Calculated properties

- Al substituting for Cu at the asymmetric 37° grain boundary (-4 -3 5)/(-1 0 1) in θ-CuAl2, lowest arrangement found, 3.47 antisite atoms per nm²: GGA-PBEsol (remark: not checked against measurements) mean energy of segregation per antisite defect from a substitutional lattice site in bulk CuAl$_{2}$ (negative if exothermic) -0.52 eV
- Cl substituting for Al at the coincidence interface of Al-terminated θ-CuAl2(001) with Ti(0001), substituting on the most open Al site, one solute atom per 1.08 nm², matched at 3:15 surface cells, rotated by 15°, Ti strained by 0.1% and -3.6%: r²SCAN (remark: not checked against measurements; an idealized interface, with no sites tried inside the Ti; the partner has distorted; the host has moments that may be an artifact; the interface was relaxed in a higher electronic state) solute segregation energy, referenced to a substitutional site in bulk CuAl$_{2}$ (negative values favour segregation) -1.50 eV